Simulation summary

With PBEsol, we obtain for the (331) facet of AlTiAu₂ (Fm3̄m) a work function of 4.55 eV.
With r²SCAN, we obtain for Ga₂Li₃ (R3̄m) a shear modulus of 39 GPa and a Young's modulus of 90 GPa.
With r2SCAN+rVV10, we obtain for CaHgPb (P63mc) an elongation of the equilibrium shape of 1, a flatness of the equilibrium shape of 1.1, a mean surface energy of the equilibrium shape of 0.74 J/m², a formation energy of a 5 nm particle of -0.371 eV per atom and a sphericity of the equilibrium shape of 0.95.
With r2SCAN+U, we obtain for Mn24ZrSi7O32F16 (Cm) a theoretical band gap with spin-orbit coupling of 2.97 eV.
With r²SCAN, we obtain for ZrCaSb (I4/mmm) a formation energy of -0.87 eV per atom.
With HSE06 with spin-orbit coupling where it matters, averaged at 300 K, over all directions, we obtain for zinc-blende GeC a mean hole mass in HSE06 of 0.57 mₑ.
Calculations on Ga₁₁Ca₃ (Immm) with r²SCAN yield a formation energy of -0.39 eV per atom.
With r²SCAN, we obtain for Ba3P4 (Fdd2) a bulk modulus of 37 GPa.
Calculations on the (130) facet of Rh₂BaSi₉ (C2/c) with r²SCAN yield a surface energy of 1.22 J/m².
With HSE06+D3, we obtain for CdZnSn2As4 (I-4) a theoretical band gap of 0.66 eV.
With r²SCAN, we obtain for pyrite-type RuO₂ a largest atomic moment of 0.57 μB, a magnetisation of 0.00 T, a size of the spin polarisation at Fermi level of 0.00 % and a lead of parallel spins over the best other order of -6 meV per magnetic atom.
With r2SCAN, with a whole hole, we obtain for Tl4Nb4O13 (F-43m) (element: O, hole: whole) (remark: may be 1 to 2 eV off in a magnet with no gap) a first inflection of the O K edge with a whole hole of 530.0 eV, a first peak of the O K edge with a whole hole of 530.5 eV and a tallest peak of the O K edge with a whole hole of 535.1 eV.
Calculations on NbTi₄N₄ (I4/m) with r²SCAN yield a net magnetic moment of 0.00 μB per atom.
Calculations on rutile SnO₂ with an optimally tuned hybrid (PBE-based) yield a tuned share of exact exchange at short range of 25.4 % and a spread of the Wannier function that it's tuned on of 0.88 Å².
Calculations on InRu₁₅B₂₄ (P3m1) (compare: mixture) with RPBE against the same mixture relaxed again yield an energy in RPBE above the mixture of its competing phases of 109 meV per atom.
With r2SCAN+rVV10, we obtain for TaScN₂ (P6₃/mmc) a density of 9.89 g/cm³, an energy above competing phases of -83 meV/atom, a cohesive energy of 7.46 eV/atom and a states at Fermi level of 0.01 per eV per atom.
With r2SCAN+rVV10, we obtain for the (001) facet of SnCd₂Se₄ (I4̄) a surface energy of 0.54 J/m².
Calculations on a neutral Cd vacancy in Mg2HgCdS4 (P-4m2) (Cd-rich) with r2SCAN+rVV10 yield a formation energy of 4.71 eV.
Calculations on Ho3TaO7 (C2221) with HSE06 (remark: 4f levels left out) yield a theoretical least direct gap of 5.35 eV.
With r²SCAN, we obtain for Fe2Co3Ge (Cmmm) a formation energy of -0.17 eV per atom.
With r²SCAN, we obtain for CaF2 (Pnma) a depth of the self-trapped hole's level of 4.71 eV and a hole self-trapping energy of 1.856 eV.
Calculations on Co₂WB₄ (Immm) with r²SCAN yield a net magnetic moment of 0.00 μB per atom.
Calculations on ZnNiSc (Pnma) with r2SCAN+rVV10 yield a formation energy of -0.46 eV per atom.
With r2SCAN+rVV10, we obtain for AgCd2AlTe4 (I-42m) a volume of 32.4 Å³ per atom.